Simulation summary

## Ti4OS8Cl6 [C2/c, no. 15]
HSE06 results
calculated least direct gap: 2.73 eV
calculated band gap with spin-orbit coupling: 2.68 eV

## In2ScF6 [P-1, no. 2]
r²SCAN results
elastic constant (C11): 66.2 GPa
elastic constant (C12): 37.8 GPa
elastic constant (C13): 21.3 GPa
elastic constant (C22): 68.5 GPa
elastic constant (C23): 33.5 GPa
elastic constant (C33): 47.5 GPa

## Ru4Ti3Si [R-3m, no. 166]
r²SCAN results
sunlight absorbed by an opaque piece: 42 %
daylight through a 10 nm film: 10 %
width of hyperbolic range: 0.00 eV
mean interband ε2 from 800 to 2500 nm: 8.4

## Mg4YSr [F-43m, no. 216]
r²SCAN results
states at the Fermi level per eV per atom of its element (Sr 4d): 0.81
states at the Fermi level per eV per atom of its element (Y 4d): 1.42

## YIrAsO [P4/nmm]
r²SCAN results
states at Fermi level with spin-orbit coupling: 0.26 per eV per atom

## Mn4Bi3LaO12 [Pm, no. 6]
r²SCAN+U results
hole mass (at 9° from [101]): 1.4 m_e
hole mass (at 14° from [10−1]): 2.8 m_e
hole mass (along b): 2.9 m_e

## Ni4TaP2 [P42/mnm, no. 136]
r²SCAN results
volume: 11.5 Å³/atom

## PdSbTe [P21/c, no. 14], Sb-121 Mossbauer data
r²SCAN+rVV10 results
isomer shift against InSb (Sb): -2.25 mm/s
quadrupole coupling (Sb): -9.46 mm/s
field gradient Vzz (Sb): 21.6 ×10²¹ V/m²
field gradient's asymmetry (Sb): 0.26